DFT results

Mn3Te in Cmcm by r2SCAN meta-GGA → calculated band gap 0.00 eV
PaGeTe in I4/mmm by r2SCAN+rVV10 → bulk elastic modulus 89 GPa